Simulation summary

Formula & Symmetry & Case & experimental value & Functional & Result \\
\hline
K₂NaH₃F₆ & C2/m & - & - & PBEsol & G_VRH 6.81 GPa; VRH-averaged elastic modulus E 18.75 GPa; largest normal-mode wavenumber at the simulation cell's Brillouin-zone center 1627 cm-1; mixing energy relative to KHF₂ and NaHF₂ in the R3̄m structure 5.085 meV atom⁻¹; Poisson's ratio (Voigt–Reuss–Hill average) 0.377; longitudinal wave velocity of the polycrystalline aggregate 4.157 km s⁻¹ \\
magnesium oxide & Cmc2₁ & - & MgO (Fm-3m): refractive index = 1.71 (infrared, 1-5 um) & HSE06+BSE & BSE refractive index at 589 nm 1.776 \\
ordered Hg₀.₃₇₅Zn₀.₆₂₅S₀.₈₇₅Se₀.₁₂₅ & P3m1 & - & - & DD-r2SCANH & calculated band gap E_g 1.58 eV \\
Mg₂LiNi & P4/mmm & on the lattice of Mg2PdNi & - & TPSS & magnetic moment 0.00 μ_B/atom \\